First-principles data

r2SCAN+rVV10 predicts that Nb2PtS6 in C2/m has a mean Bader atomic volume of platinum of 18.9 Å³, a mean Bader atomic volume of niobium of 11.6 Å³ and a mean Bader atomic volume of sulfur of 22.2 Å³.
r2SCAN gives Ba2NiPo3O12 in R-3m a mean Bader atomic volume of barium of 29.3 Å³, a mean Bader atomic volume of nickel of 7.3 Å³, a mean Bader atomic volume of polonium of 12.8 Å³ and a mean Bader atomic volume of oxygen of 15.2 Å³.
r2SCAN+rVV10 predicts that La1 O1 Sn1 Te2 in P4/nmm, tetragonal has a mean Bader atomic volume of lanthanum of 20.0 Å³, a mean Bader atomic volume of tin of 24.7 Å³, a mean Bader atomic volume of oxygen of 13.4 Å³ and a mean Bader atomic volume of tellurium of 41.0 Å³.
r2SCAN+rVV10 gives Ba1 S6 Sb1 Ta1 in P312, trigonal a mean Bader atomic volume of barium of 28.4 Å³, a mean Bader atomic volume of tantalum of 11.9 Å³, a mean Bader atomic volume of antimony of 15.0 Å³ and a mean Bader atomic volume of sulfur of 31.2 Å³.
r2SCAN predicts that Mg1 P2 in Cmce, orthorhombic has a mean Bader atomic volume of magnesium of 6.3 Å³ and a mean Bader atomic volume of phosphorus of 25.0 Å³.
r2SCAN+rVV10 predicts that Ag1 Cl1 Cs4 I2 in P2/m, monoclinic has a mean Bader atomic volume of cesium of 42.4 Å³, a mean Bader atomic volume of silver of 54.2 Å³, a mean Bader atomic volume of iodine of 63.5 Å³ and a mean Bader atomic volume of chlorine of 42.7 Å³.
r2SCAN predicts that Y3Cu3Ga8 in Immm has a mean Bader atomic volume of yttrium of 15.7 Å³, a mean Bader atomic volume of copper of 15.1 Å³ and a mean Bader atomic volume of gallium of 18.8 Å³.
r2SCAN gives YHf2Co2 in I4/mmm a mean Bader atomic volume of yttrium of 16.5 Å³, a mean Bader atomic volume of hafnium of 17.0 Å³ and a mean Bader atomic volume of cobalt of 22.4 Å³.
r2SCAN+U predicts that Co2 Mg1 O8 V2 in Pm, monoclinic has a mean Bader atomic volume of magnesium of 5.2 Å³, a mean Bader atomic volume of cobalt of 9.2 Å³, a mean Bader atomic volume of vanadium of 7.5 Å³ and a mean Bader atomic volume of oxygen of 14.3 Å³.
r2SCAN+rVV10 predicts that C13H13NOS in P2_1, monoclinic has a mean Bader atomic volume of carbon of 10.5 Å³, a mean Bader atomic volume of hydrogen of 6.6 Å³, a mean Bader atomic volume of oxygen of 17.7 Å³, a mean Bader atomic volume of nitrogen of 11.2 Å³ and a mean Bader atomic volume of sulfur of 29.3 Å³.
r2SCAN predicts that Pd12SnBi3 in P4/mmm has a mean Bader atomic volume of palladium of 16.6 Å³, a mean Bader atomic volume of tin of 15.7 Å³ and a mean Bader atomic volume of bismuth of 18.9 Å³.
r2SCAN gives hexagonal CuSe a mean Bader atomic volume of copper of 14.8 Å³ and a mean Bader atomic volume of selenium of 25.0 Å³.
r2SCAN gives kappa-Zr9Mo4P a mean Bader atomic volume of zirconium of 18.9 Å³, a mean Bader atomic volume of molybdenum of 23.0 Å³ and a mean Bader atomic volume of phosphorus of 24.4 Å³.
r2SCAN+rVV10 gives RbHg2F in Cmcm a mean Bader atomic volume of rubidium of 25.4 Å³, a mean Bader atomic volume of mercury of 33.4 Å³ and a mean Bader atomic volume of fluorine of 18.0 Å³.
r2SCAN predicts that AgZnF5 in P-1 has a mean Bader atomic volume of silver of 15.5 Å³, a mean Bader atomic volume of zinc of 8.3 Å³ and a mean Bader atomic volume of fluorine of 14.8 Å³.
r2SCAN gives SrC2O4·H2O in P-1, triclinic a mean Bader atomic volume of strontium of 16.7 Å³, a mean Bader atomic volume of hydrogen of 2.5 Å³, a mean Bader atomic volume of carbon of 5.5 Å³ and a mean Bader atomic volume of oxygen of 17.5 Å³.
r2SCAN gives δ-Gd6UO12 a mean Bader atomic volume of gadolinium of 14.7 Å³, a mean Bader atomic volume of uranium of 14.5 Å³ and a mean Bader atomic volume of oxygen of 14.7 Å³.
r2SCAN+U gives In1 K3 Np2 O9 in P-3m1, trigonal a mean Bader atomic volume of potassium of 17.6 Å³, a mean Bader atomic volume of indium of 11.7 Å³, a mean Bader atomic volume of neptunium of 13.8 Å³ and a mean Bader atomic volume of oxygen of 14.5 Å³.
r2SCAN predicts that Nd3GaO6 in Cmc21 has a mean Bader atomic volume of neodymium of 16.7 Å³, a mean Bader atomic volume of gallium of 9.5 Å³ and a mean Bader atomic volume of oxygen of 15.0 Å³.
r2SCAN gives In3 Mg3 Pd2 Rh1 in P-62m, hexagonal a mean Bader atomic volume of magnesium of 6.3 Å³, a mean Bader atomic volume of rhodium of 23.4 Å³, a mean Bader atomic volume of palladium of 27.9 Å³ and a mean Bader atomic volume of indium of 22.6 Å³.
r2SCAN predicts that Au4 Ca1 Si2 in Cmmm, orthorhombic has a mean Bader atomic volume of calcium of 13.3 Å³, a mean Bader atomic volume of gold of 21.9 Å³ and a mean Bader atomic volume of silicon of 14.5 Å³.
r2SCAN gives Pr5Si2O8(SeO3)3F in P-1 a mean Bader atomic volume of praseodymium of 16.7 Å³, a mean Bader atomic volume of silicon of 2.8 Å³, a mean Bader atomic volume of selenium of 15.8 Å³, a mean Bader atomic volume of oxygen of 14.4 Å³ and a mean Bader atomic volume of fluorine of 12.4 Å³.
r2SCAN gives TiCo5Ga4 in P4/mmm a mean Bader atomic volume of titanium of 9.0 Å³, a mean Bader atomic volume of cobalt of 12.7 Å³ and a mean Bader atomic volume of gallium of 11.9 Å³.
r2SCAN+U predicts that Co1 O8 P2 Ti1 in P1, triclinic has a mean Bader atomic volume of cobalt of 10.1 Å³, a mean Bader atomic volume of titanium of 6.8 Å³, a mean Bader atomic volume of phosphorus of 2.8 Å³ and a mean Bader atomic volume of oxygen of 15.1 Å³.
r2SCAN+U gives Na3NpBr6 in P21/c a mean Bader atomic volume of sodium of 10.5 Å³, a mean Bader atomic volume of neptunium of 22.0 Å³ and a mean Bader atomic volume of bromine of 42.6 Å³.
r2SCAN gives Al5 Au3 Y2 in Ibam, orthorhombic a mean Bader atomic volume of yttrium of 16.6 Å³, a mean Bader atomic volume of gold of 34.1 Å³ and a mean Bader atomic volume of aluminum of 11.7 Å³.
r2SCAN predicts that C1 Fe1 Zr1 in P-62m, hexagonal has a mean Bader atomic volume of zirconium of 11.7 Å³, a mean Bader atomic volume of iron of 11.3 Å³ and a mean Bader atomic volume of carbon of 11.7 Å³.
r2SCAN predicts that Cu4 P2 Y1 in P4_2/mnm, tetragonal has a mean Bader atomic volume of yttrium of 14.1 Å³, a mean Bader atomic volume of copper of 12.0 Å³ and a mean Bader atomic volume of phosphorus of 18.0 Å³.
r2SCAN+rVV10 predicts that C16H15N3O2 in Cc, monoclinic has a mean Bader atomic volume of carbon of 9.8 Å³, a mean Bader atomic volume of hydrogen of 5.8 Å³, a mean Bader atomic volume of oxygen of 13.7 Å³ and a mean Bader atomic volume of nitrogen of 12.8 Å³.
r2SCAN gives K3PdF6 in P21/c a mean Bader atomic volume of potassium of 19.5 Å³, a mean Bader atomic volume of palladium of 12.3 Å³ and a mean Bader atomic volume of fluorine of 16.5 Å³.
r2SCAN predicts that NiRhAl2 in P4/mmm has a mean Bader atomic volume of nickel of 17.4 Å³, a mean Bader atomic volume of rhodium of 21.7 Å³ and a mean Bader atomic volume of aluminum of 5.5 Å³.
r2SCAN gives ordered Cs0.8K0.2F in I4/m, tetragonal a mean Bader atomic volume of cesium of 35.5 Å³, a mean Bader atomic volume of potassium of 21.3 Å³ and a mean Bader atomic volume of fluorine of 18.4 Å³.